NbF4 [I4/mmm] / r2SCAN+rVV10 / ΔE<sub>f</sub>: -3.25 eV per atom